r2SCAN gives AgCuHgSnS4 (I-4, tetragonal) an EFG Vzz (Ag) of 1.46 ×10²¹ V/m², a ηQ(Ag) of 0.00, an EFG Vzz (Cu) of -1.82 ×10²¹ V/m², a ηQ(Cu) of 0.00, a magnitude of the Cu quadrupole coupling constant of 9.69 MHz and a highest Cu NQR frequency of 4.85 MHz.